glassy Si2N2O, reaction Si-O + H2S → Si-SH + H-O of one molecule with one Si-O bond, local environment of one bond selected as typical: 1.64 Å long, 1 O and 3 N on the attacked Si, 2 Si on the outgoing O, whose other bond lies at 133° to it, in the pre-reaction complex by r²SCAN+rVV10 (remark: a learned potential made the glass; other bonds change too) → net Bader charge of the silicon atom under attack 3.12 e, QTAIM charge of the leaving O atom -1.65 e, net atomic charge of the molecule's S from Bader analysis -0.07 e, AIM charge on the hydrogen atom being transferred 0.06 e
organosilicate glass (SiCOH) with one methyl group to three Si (modelled as Si30C10O55H30), reaction Si-O + CH3OH → Si-OCH3 + H-O of one molecule with one Si-O bond, at one 1.6 Å bond picked as typical, with the attacked Si bonded to 4 O, and the leaving O to 2 Si at an angle of 147° to the bond, before the molecule comes by r²SCAN+rVV10 (remark: the glass is a bond-switching model) → net Bader charge of the silicon atom under attack 3.27 e, QTAIM charge of the leaving O atom -1.64 e
amorphous SiOCN with 11% H (modelled as Si40O40N18C10H14), reaction Si-O + HCl → Si-Cl + H-O of one molecule with one Si-O bond, at one 1.66 Å bond picked as typical, with the attacked Si bonded to 2 O, 1 N and 1 C, and the leaving O to 2 Si at an angle of 120° to the bond, at the transition state by r²SCAN+rVV10 (remark: the glass is a bond-switching model; the highest of 2 saddles) → net Bader charge of the silicon atom under attack 2.98 e, QTAIM charge of the leaving O atom -1.45 e, net atomic charge of the molecule's Cl from Bader analysis -0.76 e, AIM charge on the hydrogen atom being transferred 0.64 e
hydrogenated amorphous silicon carbide (a-SiC:H, 42 at.% H, Si40C44H60 cell), reaction Si-C + HCl → Si-Cl + H-C of one molecule with one Si-C bond, at one 1.95 Å bond picked as typical, with the attacked Si bonded to 1 H and 3 C, and the leaving C to 4 Si at angles of 108°, 109° and 110° to the bond, before the molecule comes by r²SCAN+rVV10 (remark: the glass is a bond-switching model) → net Bader charge of the silicon atom under attack 2.70 e, QTAIM charge of the leaving C atom -2.62 e
glassy Al2SiO5, reaction Si-O + HCl → Si-Cl + H-O of one molecule with one Si-O bond, local environment of one typical 1.63 Å bond before the molecule approaches: 4 O around the attacked Si, 2 Si around the departing O, with a 137° bond angle at the latter by r²SCAN+rVV10 (remark: a learned potential made the glass) → net Bader charge of the silicon atom under attack 3.26 e, QTAIM charge of the leaving O atom -1.64 e
amorphous Si44O66 (SiOₓ, x = 1.5), reaction Si-Si + HCl → Si-Cl + H-Si of one molecule with one Si-Si bond, transition state, at a typical 2.33 Å Si–Si bond, attacked Si bonded to 3 O and 1 Si, leaving Si to 1 O and 3 Si at 104°, 108° and 114° to the bond by r²SCAN+rVV10 (remark: the glass is a bond-switching model; other bonds change too) → net Bader charge of the silicon atom under attack 3.06 e, QTAIM charge of the leaving Si atom 0.96 e, net atomic charge of the molecule's Cl from Bader analysis -0.59 e, AIM charge on the hydrogen atom being transferred -0.68 e
BSG oxide with a 4:15 B-to-Si atomic ratio (simulation cell Si30B8O72), reaction Si-O + HCl → Si-Cl + H-O of one molecule with one Si-O bond, at one 1.62 Å bond picked for a low transition state, with the attacked Si bonded to 4 O, and the leaving O to 1 B and 1 Si at an angle of 136° to the bond, with the molecule beside it, before it reacts by r²SCAN+rVV10 (remark: the glass is a bond-switching model) → net Bader charge of the silicon atom under attack 3.26 e, QTAIM charge of the leaving O atom -1.62 e, net atomic charge of the molecule's Cl from Bader analysis -0.35 e, AIM charge on the hydrogen atom being transferred 0.34 e
glassy CaMgSi2O6, reaction Si-O + NH3 → Si-NH2 + H-O of one molecule with one Si-O bond, Si–O bond length 1.68 Å (typical), attacked Si with 4 O neighbours, leaving O with 2 Si and 1 Mg neighbours at 96° and 126° to the bond, molecule absent by r²SCAN+rVV10 (remark: a learned potential made the glass) → net Bader charge of the silicon atom under attack 3.22 e, QTAIM charge of the leaving O atom -1.66 e
silicon-rich amorphous SiN:H containing 13 at.% hydrogen (modeled as Si52N56H16), reaction Si-N + HCl → Si-Cl + H-N of one molecule with one Si-N bond, at one 1.76 Å bond picked for a low transition state, with the attacked Si bonded to 3 N and 1 Si, and the leaving N to 3 Si at angles of 106° and 117° to the bond, in the product by r²SCAN+rVV10 (remark: the glass is a bond-switching model; the attacked bond doesn't fully break) → net Bader charge of the silicon atom under attack 2.46 e, QTAIM charge of the leaving N atom -2.02 e, net atomic charge of the molecule's Cl from Bader analysis -0.75 e, AIM charge on the hydrogen atom being transferred 0.47 e
Si28B24N54C8H10 model of amorphous SiBCN with 8 at.% hydrogen, reaction Si-C + CH3OH → Si-OCH3 + H-C of one molecule with one Si-C bond, at one 1.82 Å bond picked for a low transition state, with the attacked Si bonded to 3 N and 1 C, and the leaving C to 1 B and 2 Si at angles of 106° and 133° to the bond, before the molecule comes by r²SCAN+rVV10 (remark: the glass is a bond-switching model) → net Bader charge of the silicon atom under attack 3.04 e, QTAIM charge of the leaving C atom -2.58 e
glassy Si4O5N2, reaction Si-O + HCl → Si-Cl + H-O of one molecule with one Si-O bond, in the transition state, for a 1.62 Å bond chosen as representative, where the Si under attack is bound to 3 O and 1 N and the departing O to 2 Si at 124° to the bond by r²SCAN+rVV10 (remark: a learned potential made the glass; the attacked bond doesn't fully break) → net Bader charge of the silicon atom under attack 3.18 e, QTAIM charge of the leaving O atom -1.54 e, net atomic charge of the molecule's Cl from Bader analysis -0.76 e, AIM charge on the hydrogen atom being transferred 0.69 e
low-density SiO2 glass, reaction Si-O + NH3 → Si-NH2 + H-O of one molecule with one Si-O bond, product state for one 1.63 Å Si–O bond chosen for a low-energy transition state, attacked Si bonded to 4 O, leaving O bonded to 2 Si with a bond angle of 125° by r²SCAN+rVV10 (remark: the glass is a bond-switching model) → net Bader charge of the silicon atom under attack 3.22 e, QTAIM charge of the leaving O atom -1.53 e, net atomic charge of the molecule's N from Bader analysis -1.62 e, AIM charge on the hydrogen atom being transferred 0.66 e
amorphous SiO2 with one OH group per six Si atoms (Si36O75H6 model), reaction Si-O + H2S → Si-SH + H-O of one molecule with one Si-O bond, transition state for one 1.61 Å Si–O bond chosen for a low TS energy, attacked Si bonded to 4 O, leaving O bonded to 2 Si with a bond angle of 140° by r²SCAN+rVV10 (remark: the glass is a bond-switching model; the highest of 2 saddles) → net Bader charge of the silicon atom under attack 3.10 e, QTAIM charge of the leaving O atom -1.46 e, net atomic charge of the molecule's S from Bader analysis -0.61 e, AIM charge on the hydrogen atom being transferred 0.64 e
glassy HfSiO4, reaction Si-O + CH3OH → Si-OCH3 + H-O of one molecule with one Si-O bond, at one 1.59 Å bond picked for a low product, with the attacked Si bonded to 4 O, and the leaving O to 1 Si and 1 Hf at an angle of 103° to the bond, in the product by r²SCAN+rVV10 (remark: a learned potential made the glass; other bonds change too) → net Bader charge of the silicon atom under attack 3.23 e, QTAIM charge of the leaving O atom -1.31 e, net atomic charge of the molecule's O from Bader analysis -1.40 e, AIM charge on the hydrogen atom being transferred 0.64 e